Computed values

Crystal, Space group, Case, Method, Elastic strain energy [meV/atom], Shear stress σs [GPa]
indium oxide (In2O3), "R-3, no. 148", under +0.75% shear between [11-20] and [1-100], DFT (PBEsol), 0.173, 0.548